First-principles data

| formula | system | theory | remark | result |
|---|---|---|---|---|
| ZB GaN:Mg,O (4.17% of cations replaced by Mg, 4.17% of anions by O) | zero external stress, random alloy modelled by one Ga$_{46}$Mg$_2$N$_{46}$O$_2$ SQS | r²SCAN+rVV10 | - | volume per cation 22.72 Å^3 |
| P42/nmc ZrO$_2$ containing 12.5 cation% Y, 6.25 cation% Ge and compensating vacancies on 3.12% of O sites | zero external stress, random alloy modelled by one Zr$_{26}$Y$_4$Ge$_2$O$_{62}$ SQS | r²SCAN+rVV10 | - | volume per cation 33.75 Å^3 |
| antipolar Pbca HfO$_2$ co-doped with 12.5% Y on the cation sublattice and 6.25% F on the anion sublattice | zero external stress, random alloy modelled by one Hf$_{28}$Y$_4$O$_{60}$F$_4$ SQS | r²SCAN+rVV10 | - | volume per cation 33.79 Å^3 |
| In-substituted AlN in the rocksalt structure (In cation-site fraction 8.33%) | zero external stress, random alloy modelled by one Al$_{44}$In$_4$N$_{48}$ SQS | r²SCAN+rVV10 | - | volume per cation 17.22 Å^3 |
| non-polar orthorhombic (Pbcn) Hf0.75Zr0.25O2 with uncompensated vacancies on 1.56% of the O sites | zero external stress, random alloy modelled by one Hf$_{24}$Zr$_8$O$_{63}$ SQS | r²SCAN+rVV10 | - | volume per cation 36.25 Å^3 |
| antipolar orthorhombic (Pbca) ZrO2 with Gd on 6.25% of the cation sites and compensating vacancies on 1.56% of the O sites | clamped to the polar phase's (001) plane at +3% biaxial strain, in its own lowest orientation, one quasi-random Zr30Gd2O63 cell | r²SCAN+rVV10 | - | volume per cation 35.11 Å^3; σ$_∥$ (mean in-plane stress, tensile positive) 9.7 GPa |
| sphalerite-structure GaN:Er (33.3 at.% of cations) | zero external stress, random alloy modelled by one Ga$_{32}$Er$_{16}$N$_{48}$ SQS | r²SCAN+rVV10 | - | volume per cation 26.28 Å^3 |
| scandium-doped wurtzite GaN (8.33% of cation sites) | film orientation (0001), -1% biaxial strain, single quasi-random Ga$_{44}$Sc$_4$N$_{48}$ supercell, lowest unconstrained path located for switching 48 formula units | r²SCAN+rVV10 | - | V/N$_{cation}$ at the transition state 23.20 Å^3; saddle-point c/a ratio 1.677; calculated bandgap (at the transition state) 2.50 eV |
| Cd-doped polar orthorhombic Hf$_{0.5}$Zr$_{0.5}$O$_2$ (Pca2₁) with Cd on 9.38% of cation sites and charge-compensating vacancies on 4.69% of O sites | unstressed, one Zr$_{15}$Hf$_{14}$Cd$_3$O$_{61}$ SQS, uniform polarization inversion, SA-type oxygen displacement across the cation planes, Pbcm structure on the path | r²SCAN+rVV10 | the polar phase is strongly distorted; a more distorted form of the stress-free polar phase is lower | V/N$_{cation}$ at the transition state 33.62 Å^3; calculated bandgap (at the transition state) 3.28 eV |
| lutetium-doped wurtzite GaN (8.33% of cation sites) | film orientation (0001), -1% biaxial strain, single quasi-random Ga$_{44}$Lu$_4$N$_{48}$ supercell, lowest unconstrained path located for switching 48 formula units | r²SCAN+rVV10 | - | V/N$_{cation}$ at the transition state 23.55 Å^3; saddle-point c/a ratio 1.677; calculated bandgap (at the transition state) 2.31 eV |
| Zn-Ti co-doped wurtzite AlN with 25% Zn and 25% Ti on the cation sites | zero external stress, random alloy modelled by one Al$_{24}$Zn$_{12}$Ti$_{12}$N$_{48}$ SQS | r²SCAN+rVV10 | - | volume per cation 22.32 Å^3; c/a 1.586; average internal cell parameter u, in units of c 0.3834 |
| P42/nmc ZrO$_2$ containing 6.25 cation% Al, 6.25 cation% Gd and compensating vacancies on 3.12% of O sites | zero external stress, random alloy modelled by one Zr$_{28}$Al$_2$Gd$_2$O$_{62}$ SQS | r²SCAN+rVV10 | - | volume per cation 33.41 Å^3 |
| layered hexagonal AlN (layers constrained to be planar) co-doped with 4.17% Ti on the cation sublattice and 4.17% C on the anion sublattice | zero external stress, random alloy modelled by one Al$_{46}$Ti$_2$C$_2$N$_{46}$ SQS | r²SCAN+rVV10 | - | volume per cation 19.62 Å^3; c/a 1.259 |
| Ce-doped polar orthorhombic HfO$_2$ (Pca2₁) with Ce on 6.25% of cation sites | (001) thin film, in-plane biaxial strain +2%, one Hf$_{30}$Ce$_2$O$_{64}$ quasirandom supercell, homogeneous ferroelectric switching along the polar/spacer layer-exchange path | r²SCAN+rVV10 | - | V/N$_{cation}$ at the transition state 34.77 Å^3; calculated bandgap (at the transition state) 2.36 eV |
| polar orthorhombic (Pca21) ZrO2 with Ca on 3.12% of the cation sites and compensating vacancies on 1.56% of the O sites | clamped to the polar phase's (111) plane at +3% biaxial strain, in its own lowest orientation, one quasi-random Zr31CaO63 cell | r²SCAN+rVV10 | - | volume per cation 35.10 Å^3; σ$_∥$ (mean in-plane stress, tensile positive) 7.6 GPa |
| Zn+Si co-substituted rocksalt GaN (cation-site fractions: 16.7% Zn, 16.7% Si) | zero external stress, random alloy modelled by one Ga$_{32}$Zn$_8$Si$_8$N$_{48}$ SQS | r²SCAN+rVV10 | - | volume per cation 18.35 Å^3 |
| Mg-Hf co-doped wurtzite AlN with 16.7% Mg and 16.7% Hf on the cation sites | (0001) layer biaxially strained by -3%, one Al$_{32}$Mg$_8$Hf$_8$N$_{48}$ quasirandom cell, no configurational averaging | r²SCAN+rVV10 | - | volume per cation 22.07 Å^3; c/a 1.649; average internal cell parameter u, in units of c 0.3773; σ$_∥$ (mean in-plane stress, tensile positive) -11.0 GPa |
| monoclinic (P21/c) HfO2 | clamped to the polar phase's (011) plane at +1% biaxial strain, in its own lowest orientation | r²SCAN+rVV10 | - | volume per cation 34.06 Å^3; σ$_∥$ (mean in-plane stress, tensile positive) -0.6 GPa |
| erbium-doped wurtzite GaN (25% of cation sites) | no applied stress, one quasirandom Ga$_{36}$Er$_{12}$N$_{48}$ supercell, lowest-energy route found for polarity inversion of 48 f.u., path unconstrained | r²SCAN+rVV10 | 4f levels left out | V/N$_{cation}$ at the transition state 25.70 Å^3; saddle-point c/a ratio 1.577; calculated bandgap (at the transition state) 1.97 eV |
| Pca2_1 Hf$_{0.5}$Zr$_{0.5}$O$_2$:Ge with 3.12% Ge on the cation sublattice and 3.12% uncompensated O vacancies on the O sublattice | zero external stress, random alloy modelled by one Zr$_{16}$Hf$_{15}$GeO$_{62}$ SQS | r²SCAN+rVV10 | - | volume per cation 33.58 Å^3; mean polar displacement of the anions from their fluorite sites 0.262 Å |
| polar orthorhombic (Pca21) Hf0.5Zr0.5O2 with Ti on 6.25% of the cation sites | (001) film at +1% biaxial strain, one quasi-random Hf15Zr15Ti2O64 cell, lowest unconstrained path found for polarization reversal in 32 formula units | r²SCAN+rVV10 | - | V/N$_{cation}$ at the transition state 34.08 Å^3; calculated bandgap (at the transition state) 3.43 eV |
| polar orthorhombic (Pca21) Hf0.5Zr0.5O2 with Mg on 3.12% of the cation sites and compensating vacancies on 1.56% of the O sites | (001) film at 0% biaxial strain, one quasi-random Zr16Hf15MgO63 cell, lowest unconstrained path found for polarization reversal in 32 formula units | r²SCAN+rVV10 | - | V/N$_{cation}$ at the transition state 33.52 Å^3; calculated bandgap (at the transition state) 4.45 eV |
| cadmium-doped wurtzite ZnO (4.17% of cation sites) | zero external stress, random alloy modelled by one Zn$_{46}$Cd$_2$O$_{48}$ SQS | r²SCAN+rVV10 | - | volume per cation 23.72 Å^3; c/a 1.610; average internal cell parameter u, in units of c 0.3798 |
| vacancy-compensated Al-doped Hf$_{0.5}$Zr$_{0.5}$O$_2$ in the antipolar Pbca structure, 6.25% Al on cation sites, 1.56% V_O on O sites | coherent with the (001) plane of the polar phase at +3% biaxial strain, in its own most stable orientation, one SQS supercell (Hf$_{15}$Zr$_{15}$Al$_2$O$_{63}$) | r²SCAN+rVV10 | - | volume per cation 34.01 Å^3; σ$_∥$ (mean in-plane stress, tensile positive) 11.0 GPa |
| wurtzite AlN with Zn on 8.33% of the cation sites and Hf on 8.33% of the cation sites | stress-free, one quasi-random Al40Zn4Hf4N48 cell, lowest unconstrained path found for polarization reversal in 48 formula units | r²SCAN+rVV10 | - | V/N$_{cation}$ at the transition state 22.01 Å^3; saddle-point c/a ratio 1.584; calculated bandgap (at the transition state) 2.88 eV |
| La-doped polar orthorhombic ZrO$_2$ (Pca2₁) with La on 6.25% of cation sites and charge-compensating vacancies on 1.56% of O sites | (001) layer biaxially strained by 0%, one Zr$_{30}$La$_2$O$_{63}$ quasirandom cell, no configurational averaging | r²SCAN+rVV10 | - | volume per cation 34.57 Å^3; mean polar displacement of the anions from their fluorite sites 0.275 Å; σ$_∥$ (mean in-plane stress, tensile positive) 0.0 GPa |
| wurtzite GaN with Zn on 8.33% of the cation sites and O on 8.33% of the anion sites | stress-free, one quasi-random Ga44Zn4N44O4 cell, lowest unconstrained path found for polarization reversal in 48 formula units | r²SCAN+rVV10 | - | V/N$_{cation}$ at the transition state 23.26 Å^3; saddle-point c/a ratio 1.644; calculated bandgap (at the transition state) 1.93 eV |
| ZrO$_2$ in the polar orthorhombic Pca2_1 phase | (111) epitaxial film, +1% biaxial strain, polarization reversal of 32 formula units along the lowest path found without constraints | r²SCAN+rVV10 | the saddle is unconfirmed | V/N$_{cation}$ at the transition state 33.88 Å^3; calculated bandgap (at the transition state) 4.52 eV |
| antipolar orthorhombic (Pbca) Hf0.5Zr0.5O2 with Si on 6.25% of the cation sites | clamped to the polar phase's (111) plane at 0% biaxial strain, in its own lowest orientation, one quasi-random Hf15Zr15Si2O64 cell | r²SCAN+rVV10 | - | volume per cation 33.11 Å^3; σ$_∥$ (mean in-plane stress, tensile positive) 1.8 GPa |
| ZrO$_2$:(Lu,Ta) in the polar Pca2₁ phase, on 6.25% and 6.25% of cation sites respectively | stress-free boundary conditions, one quasirandom Zr$_{28}$Lu$_2$Ta$_2$O$_{64}$ simulation cell, whole-cell polarization switching that swaps polar and spacer layers | r²SCAN+rVV10 | the band's highest image may be no saddle; another path to the same state is lower | V/N$_{cation}$ at the transition state 36.93 Å^3; calculated bandgap (at the transition state) 4.63 eV |
| wurtzite AlN doped with Be on 6.25% of cation sites and charge-compensated by vacancies on 2.08% of the N sites | no applied stress, one quasirandom Al$_{45}$Be$_3$N$_{47}$ supercell, lowest-energy route found for polarity inversion of 48 f.u., path unconstrained | r²SCAN+rVV10 | - | V/N$_{cation}$ at the transition state 20.96 Å^3; saddle-point c/a ratio 1.609; calculated bandgap (at the transition state) 2.01 eV |
| Be-doped polar orthorhombic Hf$_{0.5}$Zr$_{0.5}$O$_2$ (Pca2₁) with Be on 6.25% of cation sites and charge-compensating vacancies on 3.12% of O sites | zero external stress, random alloy modelled by one Hf$_{15}$Zr$_{15}$Be$_2$O$_{62}$ SQS | r²SCAN+rVV10 | - | volume per cation 33.52 Å^3; mean polar displacement of the anions from their fluorite sites 0.196 Å |